Calculated properties

At the DFT-PBEsol level, Co substituting for Ni in MnNiZn6 in P4/mmm (1 in 4) shows a density of electronic states g(E) within roughly 0.4 eV on either side of the Fermi level of 0.430 states/eV per atom, a near-EF spin polarization of -11.38 % and a maximum local spin moment of 2.894 Bohr magnetons.
At the SevenNet-l3i5 (machine-learned potential) level, a neutral Al vacancy (next to 1 P and 3 Sb) in GaAl4PSb4 in Cm (30-atom cell, from the pure elements) shows a ΔEf of 1.8 eV.
According to r2SCAN+D3(BJ), Ga substituting for Cd (next to 3 S and 1 Te) in Mg3Cd3STe5 in P3m1 (1 in 12) (remark: doubtful: the moment doesn't fit the electron count, so bands are partly filled on this k-mesh) has a M_tot per cell of 0.556 Bohr magnetons and a maximum local spin moment of 0.138 Bohr magnetons.
According to AK13, a neutral Se vacancy (site 2 of 2) in Pb6S2Se3Te in P-3m1 (36-atom cell) has a calculated largest eigenvalue gap in the neighborhood of the Fermi level of 0.883 eV and a calculated highest occupied to lowest unoccupied eigenvalue gap of 0.883 eV.
At the r2SCAN+D4 level, Rb2Mg2BiAs in Imma (remark: doubtful: it includes the strain energy of another functional's geometry) shows a ΔEf of -0.7 eV atom⁻¹.
According to rev-vdW-DF2, a substitutional Ge impurity at the Al site (site 1 of 7) in GaAl7P7As in Cm (1 in 14) (remark: doubtful: the cell isn't fully relaxed) has a substitution energy E_sub of 2.0 eV.
According to BEEF-vdW, NiAs-type scandium monotelluride has a density of electronic states g(E) within roughly 0.4 eV on either side of the Fermi level of 0.873 states/eV per atom.
At the DFT-PBEsol level, a (100) surface slab of K2CdGeSe4 (about 8 Å thick (on the ordered crystal's own axes), with Te for the outermost Se) shows a calculated electronic band gap of 1.5 eV.
At the DFT-r2SCAN level, a (100) slab of strontium titanium oxide (SrTiO3) in P2_1/m (5.4 Å film) shows a surface energy per unit area of 0.8 J m-2.
At the DFT-PBEsol level, a substitutional Ag impurity at the Pd site in L12 TiPd3 (1 in 24) shows a substitution energy E_sub of 1.3 eV.
According to DFT-HSE06, K2NiPbN6O12 in Fm-3 has a calculated largest eigenvalue gap in the neighborhood of the Fermi level of 3.427 eV, a calculated highest occupied to lowest unoccupied eigenvalue gap of 3.427 eV and a maximum local spin moment of 1.646 Bohr magnetons.
At the PET-MAD-S 1.6 (machine-learned potential) level, Pd2As3N in P2_1 shows an incompressibility of 116 GPa.
According to DFT-PBEsol, a (100) slab of Pt3Au2Cu4 in C2/m (4.0 Å film) has a calculated electronic band gap of 0.0 eV.
According to rev-vdW-DF2, a substitutional S impurity at the Br site in AcHBrI in R3m (1 in 7) has a substitution energy E_sub of 2.6 eV.
According to DFT-r2SCAN, a (0001) slab of IrZn2Ge in P6_3/mmc (8.2 Å film) has a density of electronic states g(E) within roughly 0.2 eV on either side of the Fermi level of 0.223 states/eV per atom.
According to DFT-r2SCAN, Au2Al in Cmc2_1 has a cell length a of 3.300 Å, a b of 17.68 Å, a c-axis length of 6.905 Å, a calculated density of 13.88 g/cc, a mean NN distance of 2.627 Å and a shortest nearest-neighbor distance of 2.610 Å.
According to DFT-r2SCAN, a neutral Ga-on-As antisite (site 2 of 3) in Ga8P3As5 in P2 (32-atom cell) (remark: doubtful: the moment doesn't fit the electron count, so bands are partly filled on this k-mesh) has a M_tot per cell of 1.037 Bohr magnetons and a maximum local spin moment of 0.137 Bohr magnetons.
At the DFT-PBEsol level, V4W5 in C2/m shows an incompressibility of 267 GPa.
According to DFT-r2SCAN, a substitutional Y impurity at the La site in La3MnAlS7 in P6_3 (1 in 6) (remark: not the ground state) has a substitution energy E_sub of 0.5 eV.
At the DFT-PBEsol level, a substitutional Cd impurity at the Tl site (10-fold site) in Sr5Tl3 in Fmmm (1 in 12) shows a substitution energy E_sub of 0.4 eV.
According to WC, Na substituting for Sr in SrAl4O7 in C2/c (1 in 4) has a M_tot per cell of 1 Bohr magnetons and a maximum local spin moment of 0.495 Bohr magnetons.
According to DFT-r2SCAN, a neutral Fe-on-Sn antisite in TaMnFeSn in F-43m (32-atom cell, from the pure elements) (remark: doubtful: the cells may differ in a second way, such as a distortion that only some of them made, so their differences needn't come from the stated change) has a ΔEf of -0.3 eV.
According to MS-PBEl, a neutral As antisite on the In site (site 3 of 3) in In3Ga3As2Sb4 in P3m1 (36-atom cell, from the pure elements) (remark: doubtful: it includes the strain energy of another functional's geometry) has a ΔEf of 1.5 eV.
According to r2SCAN+SOC, a substitutional Au impurity at the Ag site (site 2 of 3) in Co5Ag3 in P3m1 (16.7% Au) has a density of electronic states g(E) within roughly 0.4 eV on either side of the Fermi level of 0.733 states/eV per atom, a M_tot per cell of 18.79 Bohr magnetons, a maximum local spin moment of 2.055 Bohr magnetons and a maximum absolute m_orb over all atomic sites of 0.106 Bohr magnetons.